DFT results

Crystal & Functional & Remark & Migration barrier in the easiest direction minus the bulk's, plus the segregation energy [eV] \\
\hline
Σ3 (111)[11̄0] symmetric tilt grain-boundary diffusion of interstitial N in CsCl-type IrAl & DFT (PBEsol) & not checked against measurements & -1.89 \\
diffusion of the pair of substitutional Zr and a vacancy on Si sites along the (114)[1-10] symmetric tilt grain boundary in C11b WSi2 & RPBE & not checked against measurements; may be too low, as the bulk's cell is small & -2.22 \\